We ran r²SCAN+rVV10 on SrAg3Al2 (P6/mmm) and found that its heat of formation is -0.22 eV/atom. We ran DFT (r2SCAN) on In3Ti5 (Cmmm, no. 65) and found that its heat of formation is -0.18 eV/atom.